DFT results

Crystal & Symmetry & Functional & Hydrogenic acceptor binding energy [meV] & Acceptor Bohr radius [Å] & Shallow-donor binding energy in the hydrogenic effective-mass approximation [meV] & Donor Bohr radius [Å] & Static dielectric constant for point-charge screening \\
\hline
Ba2LaAg5Se6 & C2/m & r²SCAN+rVV10 & 70.3 & 7.3 & 67.6 & 7.5 & 14.0 \\
Cd$_4$S$_5$Se$_3$ & R3 & DFT-r2SCAN & 50.2 & 10.2 & 43.2 & 11.8 & 14.3 \\